compound; space group; system; functional; calculated band gap [eV]
LaBiAl₂O₆; R32, no. 155; -; LDA; 2.65
LiOH; P4/nmm; +0.75% uniaxial strain along [100]; LDA; 4.12
Zn₂ZrTiO₆; C2/m, no. 12; -2% biaxial strain in the (001) plane; HSEsol; 3.79
VTe2; -; sheet; PBE; 0.00